First-principles data

Crystal; System; Functional; Remark; Result
CH3Cl adsorbed on Ru/Si-terminated CsCl-type RuSi(110); -; r2SCAN+rVV10//rev-vdW-DF2; the same calculation in rev-vdW-DF2 missed its lab check; "adsorption energy E_ads (negative = bound) -0.58 eV; formation energy relative to CH4(g), HCl(g) and H2(g) 0.37 eV"
OH-terminated amorphous SiO2 (4.1 OH nm⁻²); "surface O atom (bonded to 2 Si, and to Al of the adsorbate; 0.7 Å below the adsorbate-free surface's top heavy atom) beside reacted AlMe3 (split into C2H6Al (on O) and CH3 (on Si)), adsorption density 0.69 nm⁻²"; HSE06 ΔSCF on r2SCAN+rVV10 geometries; "its lab check passed, but had no case like this; one small patch, and a learned potential made the glass; the surface is metastable, as it has a lower form; other products may be lower"; "binding energy Eb of the oxygen 1s level with respect to the vacuum level of the surface without adsorbates (calibrated to one measured line) 539.25 eV; binding energy offset of the oxygen 1s photoemission peak from the substrate's own peak 1.08 eV"